{"formula": "alpha-quartz silicon(IV) oxide", "case": "N-Al pair (N_O–Al_Si), charge 0, spin 1, about C1 symmetry, nucleus: Si with 3 O at 1.59 Å and 1 N at 1.77 Å, 1.77 Å from the atom with the most spin", "xc": "PBEsol on HSE06 geometries", "net spin on the atom (in its Voronoi cell) [electrons]": 0.010}
{"formula": "reaction Mo((CH3)3CN)2(N(CH3)2)* → Mo((CH3)3CN)(N(CH3)2)* + (CH3)3CN* on Mo(321)", "xc": "harmonic transition-state theory on r²SCAN+rVV10//rev-vdW-DF2", "remark": "the same calculation in rev-vdW-DF2 missed its lab check on barriers; a ligand is bound by another atom than usual", "log10 of the backward rate constant in s⁻¹ (300 °C, per site at unit coverages)": -1.4}
{"formula": "La2Zn17", "sg": "R-3m", "case": "r2SCAN structure", "xc": "DFT-PBEsol", "ballistic conductance per area (across the (0001) plane) [×10¹⁵ S/m²]": 0.352, "ballistic conductance per area (across the (10-10) plane) [×10¹⁵ S/m²]": 0.345, "ballistic conductance per area (across the (11-20) plane) [×10¹⁵ S/m²]": 0.340, "ballistic conductance per area (across the (10-11) plane) [×10¹⁵ S/m²]": 0.348}
{"formula": "breaking of the Y-O bond in a cluster model of Y2O3, YF2(H2O)-OY(OH)2(H2O), on reaction with F⁻ in the aqueous phase", "case": "3 added explicit waters, c(etchant) = 1 mol/L, via initial addition of the new group to the metal", "xc": "PBE0-D3(BJ)/SMD//B3LYP-D4", "remark": "this method missed its lab check; includes the metal's uptake of water; the metal may hold too few waters; forms with a further bridge, which can be much lower, were left out", "Gibbs energy of the product complex relative to the separated reactants (25 °C) [kJ/mol]": -44.3}
{"formula": "gas-phase reaction SnMe2(NMe2)2 → SnMe2(NMe2) + NMe2", "xc": "r²SCAN-D4//PBE0-D3(BJ)", "remark": "not checked against measurements", "bond dissociation enthalpy at 298 K [kJ/mol]": 214.5}
{"formula": "β-Si3N4 (0001) surface without adsorbates", "case": "C atom (bonded to 3 H and Al, and to Si of the surface) of intact adsorbed AlMe2Cl, coverage 0.67 × 10¹⁴ cm⁻²", "xc": "HSE06 ΔSCF on r²SCAN+rVV10 geometries", "remark": "its lab check passed, but had no case like this; the surface is metastable, as it has a lower form; at best metastable, as a reacted form is lower", "core-level C 1s binding energy (from the vacuum level of the adsorbate-free surface, calibrated to one measured line) [eV]": 291.19}
{"formula": "H interstitial in amorphous In-Ga-Zn-O (In:Ga:Zn = 2:1:3)", "case": "charge +1, hydroxyl configuration, O coordinated to Ga at 1.90 Å and In at 2.61 Å, second-nearest O to H at 1.78 Å", "xc": "DFT-r2SCAN", "remark": "a learned potential made the glass; this method's wavenumbers just missed their lab check", "harmonic O-H stretch wavenumber [cm-1]": 3320, "O-H bond length [Å]": 0.984, "Bader charge of H [e]": 0.59}
{"formula": "substrate-free Hf0.5Zr0.5O2 film with a thickness of 8 cation layers, cut parallel to the (101) plane of the polar Pca21 crystal", "case": "polar axis [001], Hf planes alternating with Zr planes, O → 2 F substitution at a coverage of 3 per 37 Å² on each surface", "xc": "r²SCAN+rVV10", "remark": "not checked against measurements", "effective coordination number in cation layer 1 (counted from the polarization's positive face)": 5.3, "effective coordination number in cation layer 2 (counted from the polarization's positive face)": 7.1, "effective coordination number in cation layer 3 (counted from the polarization's positive face)": 6.7, "effective coordination number in cation layer 4 (counted from the polarization's positive face)": 6.3, "effective coordination number in cation layer 5 (counted from the polarization's positive face)": 6.2, "effective coordination number in cation layer 6 (counted from the polarization's positive face)": 6.7}
{"formula": "Si0.5Ge0.5(001)-(2×1):H, with the reaction site excluded from the H coverage", "case": "reaction Si2H6(g) → SiH3* + SiH3* (dissociative adsorption) at the two atoms of one dimer (bare Si and bare Si), 2.46 nm² supercell", "xc": "HSE06-D3(BJ)//r²SCAN+rVV10", "remark": "not checked against measurements; one random arrangement of the alloy", "adsorption energy before reaction (negative if bound) [eV]": -0.63, "reaction energy (from the separated reactants to the product) [eV]": -2.82}
{"formula": "bare Cu(111)", "case": "reaction benzotriazole → C6H4N3* + H* (by C-H scission), 0.88 nm² cell", "xc": "r²SCAN+rVV10", "remark": "this method missed its lab check on barriers", "activation barrier (from the adsorbed state) [eV]": 1.14, "transition-state energy (relative to the separated reactants) [eV]": 0.03}
{"formula": "tetragonal Sn2Au2Ba", "sg": "P4/nmm", "case": "r2SCAN-relaxed structure", "xc": "LAK", "mean Fermi velocity [×10⁵ m/s]": 8.22}
{"formula": "amorphous 2:1:2 indium-gallium-zinc oxide", "case": "Zn atom (bonded to 4 O; 3.93 Å from the defect) at interstitial H (charge +1; as a hydroxyl; nearest metals In at 2.5 Å, Zn at 2.7 Å, In at 2.8 Å, Ga at 2.9 Å and In at 3.1 Å)", "xc": "LAK on r²SCAN geometries", "remark": "such values missed their lab check; a learned potential made the glass", "quadrupole coupling C_Q of ⁶⁷Zn [MHz]": 28.5}